TiTaSi4 in C2/m, (110) surface, 6.8 Å film by DFT-PBEsol => surface formation energy 2.02 J/m2
(010) B2FeNi surface in P21/m, no. 11, 7.5 Å thick film by rev-vdW-DF2 (remark: doubtful: it includes the strain energy of another functional's geometry) => surface formation energy 3.27 J/m2
Cs3Rb3Cl3IBr2 in Cmm2, (100) surface, 8.7 Å film by DFT-PBE (remark: doubtful: it includes the strain energy of another functional's geometry) => surface formation energy 0.16 J/m2
Mn2FeSn in Ama2, (100) surface, 6.3 Å film by DFT (LDA) (remark: doubtful: it includes the strain energy of another functional's geometry) => surface formation energy 2.36 J/m2
(001) rock salt lutetium(III) nitride surface, 11.9 Å thick film by rev-vdW-DF2 (remark: doubtful: it includes the strain energy of another functional's geometry) => surface formation energy 1.46 J/m2
(11-20) ordered Cd0.5Zn0.5O surface in P3m1, no. 156, 5.2 Å thick film by PBE+D3(BJ) (remark: doubtful: it includes the strain energy of another functional's geometry) => surface formation energy 1.10 J/m2
(10-10) ordered Ta0.5Nb0.5C surface in R-3m, no. 166, 5.5 Å thick film by vdW-DF-cx (remark: doubtful: it includes the strain energy of another functional's geometry) => surface formation energy 3.79 J/m2
(111) fcc nickel surface, 6.0 Å thick film by DFT-r2SCAN (remark: doubtful: it includes the strain energy of another functional's geometry) => surface formation energy 2.07 J/m2; vs experiment: Ni (Fm-3m): mean surface energy 2.28 J/m² (crystal-vapor)
(100) hafnium silicon telluride surface in P4/nmm, no. 129, 3.7 Å thick film by MACE-MPA-0 (machine-learned potential) => surface formation energy 1.10 J/m2
MgCd2Te3 in P3m1, (11-20) surface, 9.3 Å film by WC (remark: doubtful: it includes the strain energy of another functional's geometry) => surface formation energy 0.29 J/m2
(10-10) HfO6Ta2 surface in P-3m1, no. 164, 6.3 Å thick film by DFT-PBE => surface formation energy 0.55 J/m2
(110) ordered Ge0.5Si0.5O2 surface in C2221, no. 20, 15.0 Å thick film by DFT-PBE (remark: doubtful: it includes the strain energy of another functional's geometry) => surface formation energy 0.98 J/m2